crystal; symmetry; functional; formation energy from the elements [eV atom⁻¹]
orthorhombic TlI3; Pnma; r2SCAN+rVV10; -0.38
tetragonal SnAl3Dy2La10; P4/mmm; r²SCAN; -0.29
tetragonal Hf2YH6; I4/mmm; r²SCAN; -0.62
monoclinic NaAsS2; Cc; r2SCAN+rVV10; -0.72
trigonal SrSiP2O8; P-3; r²SCAN; -2.80
trigonal NbTa2; P-3m1; r²SCAN; -0.01
rhombohedral IrLi2F; R-3m; r²SCAN; -1.54
Li5Al3Si2P2; P42/nmc; HSE; -0.52